Calculated properties

Compound  Method  Remark  Result
Sr3GaN3(0001)/ThO2(111) interface  r2SCAN+rVV10  -  work of separation 1.03 J/m²; shortest distance across 2.12 Å; interface dipole -0.752 eV
trigonal SiO2(10-10)/Sr3SiO5(110) interface  r2SCAN+rVV10  -  shortest distance across 1.59 Å
I41/amd ScVO4(110) on Pmn21 Cu2HgSiS4(110)  r2SCAN+rVV10 with HSE06 band edges  -  valence offset (film less substrate) -2.84 eV; conduction offset (film less substrate) -0.343 eV
Immm K2PtS2(011) on P3121 Te(10-10)  r2SCAN+rVV10 with HSE06 band edges  -  valence offset (film less substrate) -0.502 eV; conduction offset (film less substrate) 1.49 eV
Fm-3m SrO(100) on P63mc AlN(11-20)  r2SCAN+rVV10  -  shortest distance across 1.95 Å
Ti3Hf/a-HfSiO4 gate stack  DFT-r2SCAN  a learned potential made the glass  work function of the parted electrode 3.47 eV; unrelaxed work of separation 3.32 J/m²
bcc W(110)/perovskite CaSnO3(001) interface, lattice match 2  r2SCAN+rVV10  -  shortest distance across 2.02 Å; interface dipole 1.37 eV
CaTe(100)/BaS(100)  r2SCAN+rVV10 with HSE06 band edges  -  valence offset (film less substrate) 1.61 eV; conduction offset (film less substrate) 0.566 eV
MgCl2 on Mo0.75W0.25Se2  r2SCAN+rVV10 with HSE06 band edges  this method failed a lab check: barrier for holes  hole barrier from the lower sheet into the upper 3.69 eV
Na2S(111)/BaS3(100), lattice match 2  r2SCAN+rVV10 with HSE06 band edges  -  valence offset (film less substrate) 0.0981 eV; conduction offset (film less substrate) 1.23 eV
AlAs(100)/CaTe(100)  r2SCAN+rVV10 with HSE06 band edges  -  valence offset (film less substrate) 0.294 eV; conduction offset (film less substrate) 0.250 eV
two-layer TiCl3 (bulk space group 151)  r2SCAN+rVV10  -  work of separation 0.186 J/m²; shear stiffness 9.57 GPa/nm; gap between the layers' outermost nuclei 3.07 Å